| Crystal | Space group | System | Functional | Remark | Result |
|---|---|---|---|---|---|
| AlN | - | boron in an interstitial position, Δμ_i = 0 for all elements, relative to the elemental phases | HSE06 | a lower state may be missing; not checked against measurements | defect formation enthalpy with the Fermi energy at midgap 5.27 eV; ground-state defect charge for E_F − E_V = E_g/2 1 e; E_form at the VBM (q = +3) -2.46 eV; E_form at the VBM (q = +2) -0.16 eV; E_form at the VBM (q = +1) 2.48 eV; E_form at the VBM (q = 0) 6.46 eV |
| hexagonal La2O3 | P-3m1 | Na on La's site, with the pure elements as reservoirs | rev-vdW-DF2 with HSE06 band edges | not checked against measurements | defect formation enthalpy with the Fermi energy at midgap 4.83 eV; ground-state defect charge for E_F − E_V = E_g/2 -2 e |
| HfO2 | P42/nmc | substitutional tin on the hafnium site, Δμ_i = 0 for all elements, relative to the elemental phases | r2SCAN with HSE06 band edges | not checked against measurements | defect formation enthalpy with the Fermi energy at midgap 6.19 eV; ground-state defect charge for E_F − E_V = E_g/2 0.00 e |
| 2H-MoS2 | - | substitutional chlorine on the sulfur site, Δμ_i = 0 for all elements, relative to the elemental phases | r2SCAN+rVV10 with HSE06 band edges | not checked against measurements | defect formation enthalpy with the Fermi energy at midgap 0.77 eV; ground-state defect charge for E_F − E_V = E_g/2 1 e |
| GeSi3 | P-4m2 | Mo on Si's site, an ordered alloy, on the 1c site with 4 Si neighbours at a mean 2.36 Å, with the pure elements as reservoirs | rev-vdW-DF2 with HSE06 band edges | not checked against measurements | defect formation enthalpy with the Fermi energy at midgap 3.07 eV; ground-state defect charge for E_F − E_V = E_g/2 0.00 e |
| WO3 | P21/c | hydrogen in an interstitial position, Δμ_i = 0 for all elements, relative to the elemental phases | r2SCAN with HSE06 band edges | a lower state may be missing; not checked against measurements | defect formation enthalpy with the Fermi energy at midgap -1.66 eV; ground-state defect charge for E_F − E_V = E_g/2 1 e |
| rutile GeO2 | P42/mnm | interstitial Al, with the pure elements as reservoirs | HSE06 | a lower state may be missing; not checked against measurements | defect formation enthalpy with the Fermi energy at midgap -2.54 eV; ground-state defect charge for E_F − E_V = E_g/2 3 e; E_form at the VBM (q = +3) -8.24 eV |
| α-TeO2 | - | substitutional sodium on the tellurium site, Δμ_i = 0 for all elements, relative to the elemental phases | r2SCAN with HSE06 band edges | not checked against measurements | defect formation enthalpy with the Fermi energy at midgap -0.48 eV; ground-state defect charge for E_F − E_V = E_g/2 -3 e |
| rhombohedral BaTiO3 | - | substitutional aluminum on the barium site, Δμ_i = 0 for all elements, relative to the elemental phases | r2SCAN with HSE06 band edges | not checked against measurements | defect formation enthalpy with the Fermi energy at midgap 2.06 eV; ground-state defect charge for E_F − E_V = E_g/2 1 e |
| GaN | - | sodium in an interstitial position, Δμ_i = 0 for all elements, relative to the elemental phases | r2SCAN with HSE06 band edges | a lower state may be missing; not checked against measurements | defect formation enthalpy with the Fermi energy at midgap 2.85 eV; ground-state defect charge for E_F − E_V = E_g/2 1 e |
| 3R-InSe | - | substitutional bromine on the selenium site, Wyckoff site 3a, coordination number 3 with In ligands, mean distance 2.65 Å, each chemical potential equal to the energy per atom of the pure element | rev-vdW-DF2 with HSE06 band edges | not checked against measurements | defect formation enthalpy with the Fermi energy at midgap 0.34 eV; ground-state defect charge for E_F − E_V = E_g/2 1 e |
| As2Se3 | C2/m | hydrogen in an interstitial position, Δμ_i = 0 for all elements, relative to the elemental phases | HSE06 | a lower state may be missing; not checked against measurements | defect formation enthalpy with the Fermi energy at midgap 0.41 eV; ground-state defect charge for E_F − E_V = E_g/2 1 e; E_form at the VBM (q = +1) -0.10 eV; E_form at the VBM (q = -1) 1.37 eV |
| h-BN | - | substitutional gadolinium on the boron site, Δμ_i = 0 for all elements, relative to the elemental phases | r2SCAN+rVV10 with HSE06 band edges | not converged with the cell's size; the guest's 4f shell is frozen; not checked against measurements | defect formation enthalpy with the Fermi energy at midgap 3.52 eV; ground-state defect charge for E_F − E_V = E_g/2 0.00 e |
| InSb | - | fluorine in an interstitial position, Δμ_i = 0 for all elements, relative to the elemental phases | r2SCAN+rVV10 with HSE06 band edges | an unsure finite-size correction; a lower state may be missing; not checked against measurements | defect formation enthalpy with the Fermi energy at midgap -2.63 eV; ground-state defect charge for E_F − E_V = E_g/2 -1 e |
| 2H-WSe2 | - | substitutional oxygen on the selenium site, Δμ_i = 0 for all elements, relative to the elemental phases | rev-vdW-DF2 with HSE06 band edges | not checked against measurements | defect formation enthalpy with the Fermi energy at midgap -1.65 eV; ground-state defect charge for E_F − E_V = E_g/2 0.00 e |
| HfZrO4 | P-1 | copper in an interstitial position, ordered compound, μ_i set to the pure elements | rev-vdW-DF2 with HSE06 band edges | a lower state may be missing; not checked against measurements | defect formation enthalpy with the Fermi energy at midgap 2.25 eV; ground-state defect charge for E_F − E_V = E_g/2 1 e |